Computed values

According to PBE+D3(BJ), a sheet of ordered WSe1.5S0.5 in Cm, no. 8 (2-layer slab) has a mean distance to the closest neighbouring atom of 2.472 Å, a thickness t measured between outermost atomic centres of 9.768 Å and an avg. interlayer spacing of 6.348 Å.
According to DFT-PBE, a (001) film of NiSi (about 8 Å thick, with Ge for the outermost Si) has a mean distance to the closest neighbouring atom of 2.296 Å, a thickness t measured between outermost atomic centres of 7.636 Å and a distance from a substituted site to the nearest host atom in the film of 2.389 Å.
According to DFT (LDA), the (11-20) surface of Hg3S2Te in P3m1, no. 156 (8.5 Å thin film) has a mean distance to the closest neighbouring atom of 2.512 Å, a distance between the top and bottom atomic planes of the slab of 7.515 Å and a closest atom–atom distance of 2.453 Å.
At the PBE+D3(BJ) level, a sheet of IrAsI in P3m1, no. 156 (4-layer slab) shows a mean distance to the closest neighbouring atom of 2.560 Å and an avg. interlayer spacing of 5.380 Å.